Simulation summary

hexagonal Na3Sb in P63/mmc, Pb substituting for Na (11-fold site), 1 in 18 / PBE / substitution energy: 1.08 eV
AlGa2As3 in I-4m2, neutral vacancy on the Ga sublattice (V_Ga), 54-atom cell / r²SCAN (remark: doubtful: the moment doesn't fit the electron count, so bands are partly filled on this k-mesh) / net spin moment of the cell: 1.25 μB / largest spin moment on one atom: 0.155 μB
hcp Ag in P63/mmc, (0001) surface, 7.2 Å film / PBE / surface energy: 0.76 J/m² [lab value: Ag (Fm-3m): mean surface energy = 1.12 J/m² (at the melting point)]
Al3PAs2 in P3m1, (11-20) surface, 9.9 Å film / HSE03 / theoretical band gap: 1.28 eV
Ta2WMoN4 in P-6m2, Hf substituting for W, 1 in 4 / SevenNet-l3i5 (machine-learned potential) / substitution energy: -3.14 eV
TiTaC in Imma, Nb at the Ti position (Nb_Ti), 1 in 8 / PBE (remark: doubtful: the average over energy may be far from the value at the Fermi level itself, and can even change the other way) / density of states within about 0.4 eV of the Fermi level: 0.587 states/eV per atom
TiCrN2 (110) in P4/mmm, 8.4 Å film / PBE / net magnetic moment: 0.68 μB per atom
SnPb3Ge4Si4 in P1 / PBEsol / density of states within about 0.4 eV of the Fermi level: 0.270 states/eV per atom / energy of mixing from SnGeSi and PbGeSi in the Ima2 structure: 8.918 meV/atom
Al8Te2Se3S3 in Cm / vdW-DF-C09 / theoretical smallest direct gap: 1.226 eV
W2MoSi6 in C222 / PBE (remark: doubtful: it includes the strain energy of another functional's geometry) / formation energy: -0.33 eV per atom
TiIrO4, slab model of the (100) surface, about 10 Å thick ({110} on the underlying tetragonal axes) / r²SCAN / density of states within about 0.2 eV of the Fermi level: 0.524 states/eV per atom
MoNbO4 in P-421m / CHGNet 0.3.0 (machine-learned potential) (remark: doubtful: it relaxed to a cell whose proportions differ from the given one's by over 8%) / bulk modulus: 172 GPa
AlCu in C2/m, neutral Al-on-Cu antisite defect (Al_Cu), 36-atom cell, Al-rich / PBE / formation energy: -0.36 eV
lithium zinc phosphide, slab model of the (110) surface, about 8 Å thick, with Cu for the outermost Li / r²SCAN / ionization potential: 4.67 eV
V3MoO6 in R3 / PBEsol / volume: 9.6 Å³ per atom
BSb in F-43m, (110) surface, 9.2 Å film / r²SCAN / ionization potential: 4.86 eV